Simulation summary

rhombohedral LaGaO3 [R-3c], +1.2% biaxial strain in the (0001) plane by revTPSS -> theoretical energy band gap 3.24 eV; vs measured: unstrained LaGaO3 (orthorhombic perovskite, Pnma): band gap 4.4 eV
Cs4PtPd [R-3m, #166] by DFT-PBE (remark: doubtful: it includes the strain energy of another functional's geometry) -> formation energy per atom -0.07 eV atom⁻¹
In2GaAlSb4 [Pmm2], +3% uniaxial strain along [010] by DFT-r2SCAN -> longest Al–neighbour distance in the first coordination sphere 2.729 Å, mean transverse normal strain -0.776 %
MoZr4N5 [C2/m], on the lattice of HfZr4N5 by DFT-PBEsol -> theoretical energy band gap 0.00 eV